{"compound": "Cl(ads) on Mo3Si(110) (Si termination, O precoverage 17.0 nm⁻²)", "system": "1.35 nm² cell", "method": "rev-vdW-DF2", "remark": "the surface itself rearranges; the layer rearranges into a lower form than its reference; an adsorbed state may be short-lived; the layer has a lower arrangement that the search missed; the search may have missed a lower arrangement of the layer; may include a further rebuilding of the surface", "smallest bond length between Cl of the adsorbate and Si of the surface [Å]": 2.02}